Calculated properties

- Ag2MgSnSe4 [#121]: DFT (r2SCAN) volumetric mass density 5.11 g/cm^3, energy relative to the most stable decomposition products 13 meV per atom, cohesive energy 3.18 eV atom⁻¹
- TbNi9In2 [#127]: DFT (r2SCAN) volumetric mass density 9.49 g/cm^3, energy relative to the most stable decomposition products 6 meV per atom, N(E_F) 0.75 per eV per atom
- Sc2TaN3 [#62]: r2SCAN+rVV10 volumetric mass density 7.99 g/cm^3, energy relative to the most stable decomposition products 86 meV per atom, cohesive energy 7.16 eV atom⁻¹, N(E_F) 0.25 per eV per atom
- NdZnAsO [#129]: DFT (r2SCAN) volumetric mass density 6.78 g/cm^3, energy relative to the most stable decomposition products -92 meV per atom
- Sc3AlN2 [#194]: DFT (r2SCAN) volumetric mass density 3.62 g/cm^3, energy relative to the most stable decomposition products 60 meV per atom, cohesive energy 5.78 eV atom⁻¹, N(E_F) 0.35 per eV per atom
- FeNi [Fd-3m]: DFT (r2SCAN) volumetric mass density 8.42 g/cm^3, energy relative to the most stable decomposition products 90 meV per atom, cohesive energy 4.67 eV atom⁻¹, N(E_F) 0.52 per eV per atom; vs measured: FeNi (tetrataenite, P4/mmm): density = 8.28 g/cm³
- Ti4SnSe8 [#166]: r2SCAN+rVV10 volumetric mass density 5.04 g/cm^3, energy relative to the most stable decomposition products 42 meV per atom, cohesive energy 4.61 eV atom⁻¹, N(E_F) 0.50 per eV per atom
- Pb8PdSn7Te16 [#8]: DFT (r2SCAN) volumetric mass density 7.15 g/cm^3, energy relative to the most stable decomposition products 54 meV per atom, cohesive energy 3.02 eV atom⁻¹, N(E_F) 0.13 per eV per atom